According to DFT (PBE), orthorhombic ordered Zr₀.₂₅Ti₀.₇₅N [Cmmm] has a unit cell dimension a of 6.141 Å, a b lattice parameter of 8.684 Å and a unit-cell edge length c of 3.078 Å.
At the r2SCAN meta-GGA level, a (0001) film of Cu (about 10 Å thick) shows a density of states N(E) averaged over approximately E_F ± 0.2 eV of 0.337 states/eV per atom.
At the DFT (PBEsol) level, orthorhombic PbFe₂S₃ [Cmcm] shows a volume of 17.5 Å^3/atom.
At the r2SCAN+D3(BJ) level, a 2D form of rhombohedral diantimony tritelluride [R3̄m] (2-layer) shows a m_h* (harmonic average over directions) of 0.440 m_0.
At the PBE+D3(BJ) level, the (0001) surface of β-Ge3N4 [P63/m] (6.2 Å film) shows an E_vac − E_VBM of 6.24 eV.
According to r2SCAN meta-GGA, neutral interstitial oxygen in monoclinic MgCd₂Zn₃O₆ [Cm] (36-site supercell, all Δμ = 0 relative to the elemental phases) has a ΔE_f of 0.77 eV.
According to DFT (PBE), a (11-20) film of SrGe2 (about 8 Å thick, with Ca for the outermost Sr) has a mean nearest-neighbour distance of 2.781 Å, a distance between the outermost atomic planes of 6.736 Å and a distance from a substituted site to the nearest host atom in the film of 3.247 Å.
According to PBE+D3(BJ), monoclinic WReSe₄ [Cm] has an average interlayer distance d of 6.427 Å.
At the HSE06@PBE level, the (0 0 1) surface of low cristobalite (silicon(IV) oxide) (8.6 Å slab) shows an electron affinity χ of 3.61 eV. Measurements on SiO2 (phase not stated) find an electron affinity of 0.9 eV.
According to DFT (PBEsol), GaAl2P3 [P3m1] has a unit cell dimension a of 3.861 Å and a unit-cell edge length c of 9.456 Å.
At the r2SCAN+D3(BJ) level, a 2D form of monoclinic TaMo₃Se₈ [Cm] (2-layer) shows a calculated energy band gap of 0.00 eV.
At the DFT (PBE) level, the (0 0 1) orthorhombic MgTiN₂ surface [Pnma] (3.6 Å slab) shows an electron affinity χ of 2.69 eV.
At the optB88-vdW level, chalcopyrite magnesium silicon arsenide shows a volume of 24.0 Å^3/atom.
At the r2SCAN meta-GGA level, orthorhombic dilithium cuprate [Immm] (remark: doubtful) shows a calculated largest eigenvalue gap in the neighborhood of the Fermi level of 0.857 eV.
According to DFT (PBEsol), the (0 0 1) monoclinic BaNi₂As₂ surface [C2/m] (11.9 Å slab) has a density of states N(E) averaged over approximately E_F ± 0.2 eV of 0.684 states/eV per atom.
According to rev-vdW-DF2, a neutral missing tellurium atom (site 3 of 5) in trigonal Sc₂AuGaTe₅ [P3m1] (36 atoms/cell) has an average displacement of first-nearest-neighbor atoms away from the defect site of 0.032 Å and a maximum change in position of a host atom of 0.147 Å.